bixbyite O₃Y₂, Auᵢ migration, path: the lowest for long-range travel, charge +1 by GGA-PBEsol (remark: not checked against measurements) => lowest principal value of the saddle's elastic dipole less the ground state's orientation average (positive if it expands the crystal) -4.7 eV, middle principal value of the saddle's elastic dipole less the ground state's orientation average (positive if it expands the crystal) 0.0 eV, highest principal value of the saddle's elastic dipole less the ground state's orientation average (positive if it expands the crystal) 1.2 eV
Si(100)-(2×1), with one H on each dimer atom, band of the antisymmetric C-H stretch of CH3 bonded to C (2 modes per cell) at the reacting site after the step Si-H* + Ru(EtCp)(dmpd) → Si-Ru(EtCp)* + Hdmpd (dmpd = 2,4-dimethylpentadienyl), 1.2 nm² cell by rev-vdW-DF2 (remark: the product may have lower forms) => mean length of the stretching bonds 1.102 Å